ZnIn2S4 [No. 36]
functional: r²SCAN+rVV10
density ρ: 4.23 g cm⁻³
energy relative to competing phases: 32 meV atom⁻¹
E_coh: 3.56 eV per atom
observed: ZnIn2S4 ((III)a layered polytype, R3m): density = 4.42 g/cm³

TaTc [Pm-3m]
functional: r²SCAN+rVV10
total magnetic moment per atom: 0.00 Bohr magnetons per atom

VBrF2 [I41/amd]
functional: r²SCAN+U+rVV10
maximum on-site magnetic moment: 1.52 μ_B
saturation magnetization: 0.29 T
E(lowest non-FM order) − E(FM): 6.2 meV per magnetic atom

Lu3AlO6 [No. 14]
functional: HSE06
calculated smallest direct gap: 6.59 eV
density ρ: 9.32 g cm⁻³
energy relative to competing phases: 108 meV atom⁻¹

Ir2NiSi [No. 62]
functional: PBE
density ρ: 14.75 g cm⁻³
energy relative to competing phases: 9 meV atom⁻¹
E_coh: 6.39 eV per atom
Fermi-level density of states: 0.80 per eV per atom

Ti2Nb3Re2Cu [No. 166]
functional: r2SCAN
density ρ: 10.62 g cm⁻³
E_coh: 6.15 eV per atom
Fermi-level density of states: 0.87 per eV per atom

Na3CO2I3 [No. 12]
functional: PBE
calculated electronic band gap: 3.52 eV

Pd2CuGa [No. 225]
functional: r2SCAN
formation enthalpy: -0.48 eV per atom